Computed values

- trigonal MgY$_{2}$Zn$_{3}$(11$\bar{2}$0) slab [#164]: r2SCAN work function 3.69 eV
- rhombohedral Ag$_{3}$Mg$_{3}$Sc$_{2}$ [#160]: Meep, on r2SCAN wire-grid extinction ratio at 365 nm 19.1 dB, wire-grid transmittance at 365 nm 63 %
- tetragonal La$_{2}$OSn [#129]: r2SCAN (remark: without scattering by electrons; metallic, and in good metals electrons carry most of the heat; the lattice part leaves out scattering by electrons, so may be too high) lattice thermal conductivity along a at 300 K by the Boltzmann equation in r2SCAN 8.07 W/(m K), lattice thermal conductivity along b at 300 K by the Boltzmann equation in r2SCAN 8.07 W/(m K), lattice thermal conductivity along c at 300 K by the Boltzmann equation in r2SCAN 3.27 W/(m K), mean lattice thermal conductivity with one isotope of each element at 300 K by the Boltzmann equation in r2SCAN 6.58 W/(m K), lattice thermal conductivity in its best direction at 300 K by the Boltzmann equation in r2SCAN 8.07 W/(m K)
- trigonal Fe$_{5}$Si(11$\bar{2}$0) slab [#164]: r2SCAN work function 4.76 eV
- rhombohedral LiNa$_{12}$Tl$_{6}$ [#148]: r2SCAN+rVV10 width of the hyperbolic range of photon energy 0.00 eV, chroma C* 0.0, lightness L* 84, redness a* 0.00, yellowness b* 0.0, least plasma energy over polarisations 2.30 eV
- tetragonal MnSb$_{2}$Zr$_{5}$ [#140]: r2SCAN shear modulus 60 GPa, Young's modulus 153 GPa
- orthorhombic Li$_{4}$Se$_{4}$Sn [#62]: r2SCAN+rVV10 shear modulus 13 GPa, Young's modulus 34 GPa
- cadmium tin phosphide chalcopyrite, temperature: 300, mass of: Cd, mass: 24.3: Boltzmann equation in r2SCAN+rVV10, with Cd's mass set to 24.3 mean lattice thermal conductivity at 300 K by the Boltzmann equation in r2SCAN, with one element's mass changed 19.12 W/(m K), lattice thermal conductivity in its best direction at 300 K by the Boltzmann equation in r2SCAN, with one element's mass changed 19.82 W/(m K), lattice thermal conductivity in its worst direction at 300 K by the Boltzmann equation in r2SCAN, with one element's mass changed 18.77 W/(m K), ratio of the best direction's lattice thermal conductivity to the worst's at 300 K by the Boltzmann equation in r2SCAN, with one element's mass changed 1.06, mean lattice thermal conductivity with one isotope of each element at 300 K by the Boltzmann equation in r2SCAN, with one element's mass changed 20.33 W/(m K), mean width of the phonons, as a share of their frequency, at 300 K by the Boltzmann equation in r2SCAN, with one element's mass changed 1.00 %
- orthorhombic Sn$_{2}$Te$_{3}$ [#62], temperature: 300: HSE06+D3 (remark: without scattering by electrons) lattice thermal conductivity in its best direction at 300 K by the Boltzmann equation in HSE06 1.64 W/(m K), mean lattice thermal conductivity with one isotope of each element at 300 K by the Boltzmann equation in HSE06 0.83 W/(m K), lattice thermal conductivity along a at 300 K by the Boltzmann equation in HSE06 0.47 W/(m K), lattice thermal conductivity along b at 300 K by the Boltzmann equation in HSE06 1.64 W/(m K), lattice thermal conductivity along c at 300 K by the Boltzmann equation in HSE06 0.37 W/(m K)
- monoclinic B$_{3}$Pd$_{16}$ [#15]: r2SCAN bulk modulus 173 GPa
- cubic As$_{3}$GeTh$_{4}$ [#221]: the RPA on formation and cohesion (on r2SCAN's orbitals) formation energy by the RPA -1.25 eV per atom
- trigonal Ge$_{2}$I$_{6}$Pb [#162]: HSE06+D3 calculated least direct gap 2.58 eV, calculated band gap with spin-orbit coupling 2.15 eV, density 5.68 g/cm³, energy above competing phases 9 meV/atom
- hexagonal Ga$_{4}$SSe$_{3}$ [#186]: r2SCAN+rVV10 density 4.78 g/cm³, energy above competing phases 8 meV/atom, cohesive energy 3.61 eV/atom
- monoclinic Dy$_{2}$Ga$_{3}$Pd [#8]: r2SCAN volume 19.7 Å³ per atom
- Ga2Ti2O7 [P-1]: r2SCAN+U energy of formation -2.76 eV per atom
- tetragonal MoNTa [#129]: r2SCAN shear modulus 184 GPa, Young's modulus 465 GPa